rock-salt magnesium oxide, Mg-site Au (Au_Mg) | DD-RSH-CAM | nearest-neighbor Au-O distance (charge state +3) 1.96 angstrom | off-center displacement of Au (charge state +3) 0.01 angstrom | nearest-neighbor Au-O distance (charge state +2) 1.99 angstrom | off-center displacement of Au (charge state +2) 0.01 angstrom | nearest-neighbor Au-O distance (charge state +1) 2.16 angstrom | off-center displacement of Au (charge state +1) 0.00 angstrom
the gas-phase addition WOCl4 + H2O → W(OH)2Cl4 | ωB97X-D3(BJ) | Δ‡S at 298 K and 1 bar (singlet PES, referenced to separated reactants) -145.3 J/(mol K) | zero-point energy of the singlet transition state relative to the separated reactants -1.1 kJ mol⁻¹
wet-etch step in which aqueous F⁻ breaks the Si-Ge bond of the SiGe cluster model SiH2(OH)-Ge(SiH3)3, 3 extra explicit H2O, [etchant] = 1 M, associative pathway | LC-ωPBE-D3(BJ)/SMD//B3LYP-D4 (remark: this method missed its lab check; the change with temperature is unreliable; ωB97M-V's barriers for Ge and SiGe are far above those from measured etch rates) | common logarithm of the transition-state theory (TST) rate per bond per second in 1 molar etchant at 80 °C 1.9
otherwise clean Si(001)-2×1, with one C atom just under the site, reaction SiH2Cl* → SiHCl* + H* (decomposition of an adsorbed fragment; the group's H moves to a surface Si atom that is three or more bonds from its site, and its Si atom bonds to a surface Si atom that is two bonds from its site) at the two atoms of one dimer (Si-SiH2Cl and Si-Cl), 2.36 nm² cell | rev-vdW-DF2//r²SCAN+rVV10 (remark: r2SCAN+rVV10 missed its lab check on barriers) | E_act 0.92 eV
amorphous TiO2 surface with an OH density of 4.1 nm⁻², reaction Ru(tmm)(CO)3 → Ru(tmm)(CO)2* + CO (Ru(tmm)(CO)3 = tricarbonyl(trimethylenemethane)ruthenium) at a full inhibitor layer of 3-hexyne (bound by hexyne + H* → C6H11*; 2.7 per nm²), less one molecule per cell,, simulation cell cross-section 1.46 nm² | r²SCAN+rVV10 (remark: not checked against measurements; one patch of a glass that a learned potential made; the separated products may be too high) | reaction energy between isolated reactants and isolated products 0.62 eV
H-terminated Si(110) except at the reaction site, reaction SiHCl3(g) → SiHCl2* + Cl* (dissociative adsorption; SiHCl2 goes to the Ge atom and Cl to the Si atom) at two bonded surface atoms (bare Si and bare Ge), periodic surface cell, 1.25 nm² | transition-state theory on RPBE//r²SCAN+rVV10 (remark: r2SCAN+rVV10 missed its lab check on barriers) | log10 of the reaction rate per free site in s⁻¹ from the gas at 1 Torr and 400 °C -5.3 | log10 of the reaction rate per free site in s⁻¹ from the gas at 1 Torr and 600 °C -3.8 | log10 of the reaction rate per free site in s⁻¹ from the gas at 1 Torr and 800 °C -2.8 | log10 of the reaction rate per free site in s⁻¹ from the gas at 1 Torr and 1000 °C -2.2
m-hafnium oxide, La–H complex (La_Hf–H_i), charge +1, spin 1/2, about C1 symmetry, nucleus: Hf with 7 O at 2.03 to 2.23 Å, 3.1 Å from the atom with the most spin | HSE06 hybrid DFT | atomic spin population (Voronoi partitioning) -0.004 electrons | d-orbital spin population in the atom's PAW sphere -0.004 electrons
reaction Ru(acac)2(CO)2* + H* → Ru(acac)(CO)2* + Hacac* on Al-terminated RuAl(100), Hacac: acetylacetone (enol), acac: acetylacetonate | optB88-vdW//rev-vdW-DF2 (remark: the same calculation in rev-vdW-DF2 missed its lab check; the barrier may be too low, as DFT didn't follow the whole path; the barrier may be far too high, as the path may not begin at the reactant's lowest pose; only an estimate, as no saddle converged) | activation energy relative to the separately adsorbed reactants 1.30 eV
gaseous HfCl(NMe2), name: chloro(dimethylamido)hafnium | B2GP-PLYP-D3(BJ)//ωB97X-D3(BJ) (remark: not checked against measurements; the spin-orbit correction may lower a closed shell slightly too much) | ionisation energy (vertical) 6.76 eV | adiabatic ionization potential 6.48 eV | vertical electron affinity (VEA) 0.40 eV | adiabatic electron affinity 0.56 eV
one zinc atom on free-standing graphene with a double vacancy whose 4 edge atoms are replaced by oxygen, transition-state structure for through-plane migration across the sheet | r²SCAN+rVV10 | perpendicular distance from the mid-plane of the sheet 0.34 angstrom | QTAIM charge of Zn 1.32 e | nearest-neighbor Zn–O distance 1.93 angstrom | energy cost of deforming the sheet 0.80 eV
low-density amorphous InGaZnO4 (5.24 g/cm³), Ga atom (bonded to 4 O at 1.81 to 1.87 Å) (the higher in coupling of 2 such), quenched structure 5, no defects | r²SCAN with semicore states (remark: such values missed their lab check; a learned potential made the glass) | ⁷¹Ga quadrupolar coupling constant C_Q 16.5 MHz
clean Si-Co-Si trilayer-terminated CoSi2(111) | RPBE on r²SCAN+rVV10 geometries | E_vac − EF 5.06 eV